Calculated properties

r2SCAN gives HfMoW2O10 (Cm) a theoretical density of 6.953 g/cc, an average distance from each atom to its closest neighbor of 1.891 Å, a cell parameter a of 7.756 Å, a lattice parameter b of 7.666 Å, a c-axis lattice parameter of 6.693 Å and a β (conventional cell) of 105.7 degrees.
r²SCAN+rVV10 gives ZrCrNi₄Te₆ (#6) (remark: doubtful) a theoretical density of 6.825 g/cc, an average distance from each atom to its closest neighbor of 2.551 Å, a cell parameter a of 7.456 Å, a lattice parameter b of 3.827 Å, a c-axis lattice parameter of 10.14 Å and a β (conventional cell) of 106.0 degrees.
HSE06 gives SnSi₄O₉ (#5) a theoretical density of 3.987 g/cc, an average distance from each atom to its closest neighbor of 1.674 Å, a cell parameter a of 7.081 Å, a lattice parameter b of 11.11 Å, a c-axis lattice parameter of 4.351 Å and a β (conventional cell) of 114.1 degrees.
r2SCAN gives Ni₅SnSb (#123) a theoretical density of 9.107 g/cc, an average distance from each atom to its closest neighbor of 2.545 Å, a cell parameter a of 3.724 Å, a c-axis lattice parameter of 7.021 Å and a Ni-site bond distance averaged over the first neighbor shell of 2.598 Å.
r2SCAN predicts that In₂Al₄P₃Sb₃ (#115) has a theoretical density of 4.175 g/cc, an average distance from each atom to its closest neighbor of 2.513 Å, a cell parameter a of 4.201 Å, a c-axis lattice parameter of 17.93 Å and a ⟨dNN⟩ (In site, 4-fold coordination) of 2.671 Å.
PBEsol gives Ag2NiGeSe4 (Pmn21) a theoretical density of 6.014 g/cc, an average distance from each atom to its closest neighbor of 2.368 Å, a cell parameter a of 7.635 Å, a lattice parameter b of 7.135 Å, a c-axis lattice parameter of 6.719 Å and a ⟨dNN⟩ (Ni site, 4-fold coordination) of 2.277 Å.
r2SCAN gives hcp Rh (P63/mmc) a theoretical density of 12.37 g/cc, an average distance from each atom to its closest neighbor of 2.680 Å, a cell parameter a of 2.707 Å, a c-axis lattice parameter of 4.355 Å and a shortest distance between rhodium and a neighbouring atom of 2.680 Å. Experimentally, Rh (Fm-3m) has a density of 12.41 g/cm³ (wrought metal).
rVV10 gives ferrous chloride (#4) (remark: not the ground state) a theoretical density of 3.307 g/cc, an average distance from each atom to its closest neighbor of 2.466 Å, a cell parameter a of 3.524 Å, a lattice parameter b of 11.50 Å, a c-axis lattice parameter of 6.280 Å and a β (conventional cell) of 90.01 degrees. Experimentally, FeCl2 (lawrencite, R-3m) has a density of 3.22 g/cm³ (X-ray cell).
PBEsol predicts that RbLi₂CrO₄ (#121) (alternating spin-up and spin-down (101) planes) has a theoretical density of 3.440 g/cc and an average distance from each atom to its closest neighbor of 1.927 Å.
r2SCAN gives YIr2GeP (I4mm) a theoretical density of 11.60 g/cc, an average distance from each atom to its closest neighbor of 2.509 Å, a cell parameter a of 4.041 Å, a c-axis lattice parameter of 10.11 Å and a ⟨dNN⟩ (Ir site, 4-fold coordination) of 2.427 Å.
r²SCAN+rVV10 predicts that WVRe₂Te₈ (#44) has a theoretical density of 8.781 g/cc, an average distance from each atom to its closest neighbor of 2.693 Å, a cell parameter a of 3.625 Å, a lattice parameter b of 27.10 Å, a c-axis lattice parameter of 6.269 Å and a ⟨dNN⟩ (V site, 6-fold coordination) of 2.697 Å.
r²SCAN+rVV10 gives SnTiSSe₃ (#6) a theoretical density of 5.052 g/cc, an average distance from each atom to its closest neighbor of 2.550 Å, a cell parameter a of 6.069 Å, a lattice parameter b of 3.631 Å, a c-axis lattice parameter of 6.498 Å and a β (conventional cell) of 90.99 degrees.